Computed values

We ran DFT-PBEsol on the band of the symmetric C-H stretch of CH3 bonded to N (4 modes per cell) at the reacting site before the step O-H* + O-Hf(C5H5)(NMe2)2* → (O)2Hf(C5H5)(NMe2)* + HNMe2 (earlier: HfCp(NMe2)3 binds at O-H and loses NMe2 as HNMe2) on amorphous SiO2 with 4.1 OH per nm² (1.5 nm² cell) (remark: one small patch, and a learned potential made the glass) and found that its average length of the bonds undergoing the stretching vibration is 1.110 Å.
We ran DFT-PBEsol on the band of the O-H stretch of OH bonded to Ge (one mode per cell) at the reacting site after the step H2O(g) → OH* + H* (at the two atoms of one dimer (bare Ge and bare Ge)) on otherwise H-passivated Si(001)-(2×1) surface (2.4 nm² cell) (remark: the product may have lower forms) and found that its average length of the bonds undergoing the stretching vibration is 0.974 Å.